| crystal | method | remark | nearest-neighbor Ir distance at the saddle point of the minimum-barrier hop [Å] | height above the topmost atom of the clean surface at the saddle point of the lowest-barrier hop [Å] | Bader partial charge at the lowest-barrier hop's transition state [e] | adatom local spin magnetic moment, magnitude, by Hirshfeld analysis at the saddle of the minimum-barrier hop [μB] |
|---|---|---|---|---|---|---|
| one W adatom on strained Ir(111) (εxx = εyy = +3%) | r2SCAN+rVV10 | the program warned about an electronic state | 2.27 | 1.56 | 0.86 | 0.00 |